Calculated properties

Within r2SCAN, ScMgAg2Au3 (C2) is found to have an average of the 20 shortest interatomic distances from the Sc site of 3.407 Å.